According to PBEsol, Ni diffusion along the Σ5 (001) twist grain boundary in fcc Cu (remark: the same calculation in r2SCAN missed its lab check; may depend on the cell's width) has a ΔE of the Ni interstitial or interstitialcy vs. the most stable Ni configuration there of 0.72 eV.